First-principles data

With HSE06 ΔSCF, we obtain for an O atom (bonded to 3 Zr at 2.01 to 2.19 Å; 2.5 Å from the defect's centre; 0.7 Å into the amorphous ZrO2 from the interface) at an O vacancy (charge 0; 1.9 Å into the amorphous ZrO2 from the interface) in a stack of ZrO2 on Al2O3 (both amorphous) (remark: atoms' shifts narrowly missed their lab check; one small model of the interface) an O 1s binding energy shift relative to the average inside the defect-free amorphous ZrO2 of -0.02 eV. With r2SCAN ΔSCF, we obtain for an O atom (bonded to 2 Al at 1.81 to 1.84 Å and 1 Mo at 2.16 Å; 2.7 Å from the defect's centre; 1.9 Å into the amorphous Al2O3 from the electrode's outer plane) at interstitial O (1.1 Å outside the electrode's outer plane) in a stack of amorphous Al2O3 film with Mo(110) top and bottom electrodes and 6.2 × 10¹⁴ cm⁻² of extra oxygen (remark: atoms' shifts narrowly missed their lab check; one small model of the interface; the stack has a lower, rebuilt form; the shift's zero is unsure by a few tenths of an eV) an O 1s XPS peak shift toward higher binding energy relative to the mean line of defect-free a-Al2O3 at 3–5.5 Å from the metal of -1.51 eV. With HSE06 ΔSCF on r2SCAN geometries, we obtain for the germanium-zirconium pair (Ge(Y)–Zr(Y)) in cubic yttrium(III) oxide in Ia-3 (charge 0, on the Y site with 6 O at 2.28 Å and the Y site with 6 O at 2.25 to 2.33 Å, atom: O with 1 Zr at 2.10 Å and 2 Y at 2.20 to 2.21 Å, 2.1 Å from the defect) (remark: such values missed their lab check) an O 1s core-level shift relative to the perfect crystal of -0.37 eV. Calculations on the hafnium-yttrium pair (Hf(La)–Y(La)) in hexagonal lanthanum(III) oxide in P-3m1 (charge +1, on the O site with 4 La at 2.37 to 2.45 Å, atom: O with 1 Hf at 2.16 Å, 1 Y at 2.54 Å and 3 La at 2.62 to 3.00 Å, 2.2 Å from the defect) with PBEsol ΔSCF on r2SCAN geometries (remark: such values missed their lab check) yield an O 1s XPS chemical shift vs. the equivalent site in the defect-free crystal of 0.48 eV and an O 1s core-level binding energy shift relative to the average over O sites in the perfect crystal of 0.23 eV. Calculations on an O atom (in O4Ru; bonded to Ru, and to Si of the surface; O-Ru 2.01 Å, O-surface Si 1.63 Å; one of 2 alike) of reacted RuO4 (inserted into a surface Si-Si bond) on pristine p(2×2)-reconstructed Si(100) with buckled dimers (surface concentration Γ = 0.85 nm⁻²) with r2SCAN ΔSCF on r2SCAN+rVV10 geometries (remark: not checked against measurements; other products may be lower) yield a ΔBE(O 1s) vs. O bonded to Ru in RuO4(g) of -4.91 eV, an initial-state contribution to the O 1s core-level shift relative to O bonded to Ru in gas-phase RuO4 of -2.93 eV and a screening contribution to the O 1s binding energy shift with respect to O bound to Ru in gaseous RuO4 of -1.98 eV. Calculations on an O atom (in C3CoNO4; bonded to C; O-C 1.17 Å) of reacted Co(CO)3(NO) (split into C2CoNO3 (on Ir) and CO (on Ir and O)) on Ir(111) slab with a p(2×2) array of O adatoms in threefold fcc positions (¼ monolayer) (surface concentration Γ = 0.98 nm⁻²) with r2SCAN ΔSCF on r2SCAN+rVV10 geometries (remark: not checked against measurements; other products may be lower) yield an O 1s BE shift (after adding the work function of the surface without adsorbates, reference: O attached to C in Co(CO)3(NO) vapor) of -3.37 eV, an O 1s BE shift, initial-state part (adsorbate-free surface WF added, reference: O bonded to C in gas-phase Co(CO)3(NO)) of -0.48 eV and an electronic relaxation part of the work-function-corrected oxygen 1s XPS shift vs. O attached to C in Co(CO)3(NO) vapour (Φ of the adsorbate-free surface added) of -2.89 eV. Calculations on an O atom (neighbours Ga at 1.84 Å (which has 4 O), Ga at 1.85 Å (4 O), In at 2.19 Å (6 O)) in amorphous oxide of In and Ga in the atomic ratio 1:5 (quenched sample no. 8, free of defects) with LAK ΔSCF on r2SCAN geometries (remark: not checked against measurements; a learned potential made the glass) yield a core-electron binding energy shift ΔCEBE of O 1s from the O mean in the defect-free film of -0.02 eV. Calculations on an O atom (bonded to H and O; accepting an H bond from N, donating an H bond to O) of intact adsorbed H2O2 on aminated m-HfO2(001) (3.8 μ-NH2 nm⁻², 3.8 μ-OH nm⁻²) (surface concentration Γ = 0.95 nm⁻²) with r2SCAN ΔSCF on r2SCAN+rVV10 geometries (remark: not checked against measurements; the surface is metastable, as it has a lower form; less sure, as electrons probably drifted into a level that the hole pulls down) yield an O 1s core-level shift (CLS) referenced to the O with H and O as bonded neighbors in isolated gas-phase H2O2 of -3.24 eV and a final-state (core-hole screening) contribution to ΔEB(O 1s), ref. O bonded to H and O in gaseous H2O2 of -3.02 eV. Calculations on the oxygen-sulfur pair (O(N)–S(N)) in BN (boron nitride) in F-43m (charge 0, atom: O with 3 B at 1.46 to 1.58 Å, part of the defect) with PBEsol ΔSCF on r2SCAN geometries (remark: such values missed their lab check) yield an O 1s XPS chemical shift vs. O on the N site (q = +1) of -2.40 eV. With LAK ΔSCF on r2SCAN geometries, we obtain for an O atom (of a hydroxyl; neighbours Ga at 1.88 Å (which has 5 O), Ga at 1.98 Å (5 O); H at 0.969 Å; 0.97 Å from the defect) at interstitial H (charge -1; as a hydroxyl; nearest metals Ga at 2.3 Å, Ga at 2.3 Å, Zn at 2.8 Å, Zn at 3.0 Å and In at 3.0 Å) in amorphous oxide with a metal composition of In:Ga:Zn = 1:2:1 (remark: a learned potential made the glass; metals trap two of the electrons, and in HSE06 such forms are almost never as stable as charge +1; includes a lasting rearrangement of the glass; without the cell's charged background, about 0.2 eV higher per unit of positive charge) a core-electron binding energy shift ΔCEBE of O 1s from the O mean in the defect-free film of 0.79 eV. With r2SCAN ΔSCF, we obtain for an added O atom (bonded to 1 Hf at 1.97 Å and 3 Ti at 2.01 to 2.09 Å; 0.9 Å outside the electrode's outer plane) at interstitial O (0.9 Å outside the electrode's outer plane) in a stack of monoclinic HfO2(001) between TiN(111) electrodes (remark: atoms' shifts narrowly missed their lab check; one small model of the interface; the shift's zero is unsure by a few tenths of an eV) an O 1s XPS chemical shift relative to the average binding energy 3–5.5 Å from the metal electrode in defect-free monoclinic HfO2(001) of -0.27 eV. Calculations on an O atom (bonded to 1 Zn at 1.95 Å and 2 In at 2.01 to 2.06 Å; 5.6 Å from the defect's centre; 4.5 Å into the amorphous InGaZnO4 from the other interface) at an O vacancy (charge 0; 6.3 Å into the amorphous InGaZnO4 from the interface) in a stack of HfO2 on InGaZnO4 (both amorphous) with r2SCAN ΔSCF on HSE06 geometries (remark: atoms' shifts narrowly missed their lab check; one small model of the interface; includes a wider rearrangement of the stack) yield an O 1s binding energy shift relative to the average inside the defect-free amorphous InGaZnO4 of -0.82 eV.